DFT results

When TiMo4 (C2/m) (+3% biaxial strain in the (010) plane) is calculated with PBEsol, the density of states within about 0.2 eV of the Fermi level is 0.625 states/eV per atom, the energy relative to the unstrained cell is 28.23 meV/atom and the mean in-plane stress, positive in tension is 9.688 GPa. We ran HSE06 on NiPdZn$_{10}$ (Imm2) (+0.75% uniaxial strain along [010]) and found that its theoretical band gap is 0.00 eV. We ran PBEsol+SOC on ZrSe$_{2}$ (P4/nmm) (on the lattice of PuSe2) and found that its density of states within about 0.2 eV of the Fermi level is 0.555 states/eV per atom. We ran LDA+SOC on romarchite (SnO) and found that its density of states within about 0.2 eV of the Fermi level is 0.051 states/eV per atom. We ran PBEsol on NbCrMo$_{2}$C$_{2}$N$_{2}$ (P$\bar{3}$m1) and found that its volume is 9.8 Å³ per atom. We ran PBEsol on PuIn$_{2}$ (Cmmm) (+1.5% biaxial strain in the (100) plane) (remark: not the ground state) and found that its lattice constant a is 5.014 Å, its lattice constant b is 8.951 Å, its lattice constant c is 3.199 Å, its density is 10.96 g/cm³, its mean distance to the nearest neighbour is 3.008 Å and its shortest distance from Pu to its first shell of neighbours is 3.199 Å. We ran LDA on Sc$_{3}$TiO (Pm$\bar{3}$m) (remark: not the ground state) and found that its theoretical band gap is 0.00 eV. We ran HSE06 on Sn$_{5}$SiGe$_{6}$ (P3m1) (-2% biaxial strain in the (0001) plane) and found that its theoretical band gap is 0.00 eV. When C$_{4}$H$_{8}$N$_{2}$O$_{2}$Se (P$\bar{1}$) (+1.5% uniaxial strain along [010]) is calculated with HSE06+D3, the volume is 10.0 Å³ per atom. When W$_{2}$S$_{3}$Se (R3m) (R3m order with 15% unlike pairs) is calculated with r²SCAN+D3(BJ), the formation energy is -0.89 eV per atom. When SrAgSb (P$\bar{6}$m2) is calculated with HSE06 (remark: doubtful: it includes the strain energy of another functional's geometry), the formation energy is -0.84 eV per atom. When BaCaCd$_{2}$Bi$_{4}$ (Imma) is calculated with r²SCAN, the formation energy is -0.56 eV per atom. We ran MACE-MPA-0 (machine-learned potential) on AgFeBr$_{2}$I$_{2}$ (C2) (remark: doubtful: it relaxed to a cell whose proportions differ from the given one's by over 8%) and found that its formation energy is -0.52 eV per atom. We ran PBEsol on Nb2Co7 (C2/m) (at 15 GPa) and found that its density of states within about 0.2 eV of the Fermi level is 1.516 states/eV per atom and its largest spin moment on one atom is 0.647 μB. When C$_{14}$H$_{12}$Cl$_{6}$Si$_{2}$ (P$\bar{1}$) (at 0.5 GPa) is calculated with DD-PBE0, the theoretical band gap is 6.64 eV. When K$_{2}$Se$_{5}$ (C2/m) is calculated with r²SCAN, the volume is 29.2 Å³ per atom.